Simulation summary

r2SCAN+D3(BJ)-ATM gives La4N2S3 in Pnnm a computed smallest direct gap of 1.954 eV.
GW (G₀W₀@PBEsol) predicts that ordered Sc0.5Al0.5N in P3m1 (under uniaxial strain of -1.2% in the [11-20] direction) has a computed band gap of 4.28 eV.
PET-MAD-S 1.6 (machine-learned potential) gives A15 IrTi3 in Pm-3n (under uniaxial strain of -1.6% in the [111] direction) (remark: without LO-TO splitting) a top optical phonon of 315 cm-1.
DFT (PBE) gives Ge2NbSi2Ti3 in Pmmm (under uniaxial strain of +2.25% in the [010] direction) (remark: doubtful: the k-mesh, or the interpolation on it, may be too coarse) a density of states within about 0.2 eV of the Fermi level of 0.607 states/eV per atom.
DFT (PBE) gives a two-dimensional (2D) nanosheet of S3Se4Sn2TeTi2 (keeping the Hf2Sn2TeS3Se4 lattice) (remark: doubtful) an electron affinity of 5.62 eV.
DFT (PBEsol) gives Cd2PdZn in Pmm2 a density of states within about 0.2 eV of the Fermi level of 0.308 states/eV per atom and a mean Fermi velocity of 9.563 10⁵ m/s.
WC predicts that HgSeSnTe in Pmm2 (under uniaxial strain of -1% in the [001] direction) has a density of states within about 0.2 eV of the Fermi level of 0.210 states/eV per atom and a mean Fermi velocity of 6.686 10⁵ m/s.
DFT (LDA) predicts that Cd3SeTe2 in Imm2 has a mean electron mass of 0.05 m_e.
DFT (PBE) predicts that SiGe5N8 in Pm (+0.8% biaxial strain in the (001) plane) has an energy relative to the unstrained cell of 1.481 meV/atom and a mean in-plane stress, positive in tension of 2.734 GPa.
DFT (PBEsol) predicts that As2GaIn2N in P3m1 has a volume of 21.8 Å³/atom.
DFT (r2SCAN) gives BiO6Pb2Sc in Amm2 (keeping the ScPb2NbO6 lattice) a computed smallest direct gap of 0.337 eV.
LAK gives AsW in I41md (remark: doubtful: it includes the strain energy of another functional's geometry) an energy of formation of 0.31 eV/atom.